Si: the Si(001) surface with 1 Cl, 1 Ge and 3 Si added, structure facfaa was studied in r²SCAN, where its E − E_start equals -1.79 eV.
Within PBEsol, BN: monolayer hexagonal BN with 1 B, 1 F and 1 O added, and 2 N removed, structure 451ef9 is found to have an E − E_start of -0.36 eV.
TiGeO4 (space group P21/c) was studied in r²SCAN, where its formation energy equals -2.53 eV atom⁻¹.
Within r²SCAN, SiO2: α-quartz with 3 Ge and 1 O added, and 3 Si removed, in charge state −2, structure 8a6755 is found to have an E − E_start of -1.17 eV.